InGaZnO4 with an amorphous structure, O atom (bonded to 1 In and 3 Zn; 3.91 Å from the defect) at interstitial H (charge -1; as a hydroxyl; nearest metals Zn at 2.2 Å, Zn at 2.3 Å, Ga at 2.4 Å, In at 2.7 Å and In at 3.0 Å) / LAK on r2SCAN geometries (remark: such values missed their lab check; a learned potential made the glass; it may ionize in a larger cell; metals trap two of the electrons, and in HSE06 such forms are almost never as stable as charge +1; includes a lasting rearrangement of the glass) / ¹⁷O quadrupole coupling C_Q (eQV_zz/h) -3.51 MHz